DFT-HSE06 run on 4H-silicon carbide, platinum replacing silicon, 4H polytype, charge -1, spin 3/2, on the hexagonal site of Si, about C3v symmetry, nucleus: Si with 4 C at 1.84 to 1.90 Å, 3.11 Å from the atom with the most spin, mean of 3 alike finished: N↑ − N↓ in the atom's Voronoi cell = 0.022 electrons, spin-up minus spin-down s occupation in the atom's PAW sphere = 0.001 electrons, local p-channel spin population (PAW-sphere projection) = 0.002 electrons, N_d↑ − N_d↓ in the atom's PAW sphere = 0.007 electrons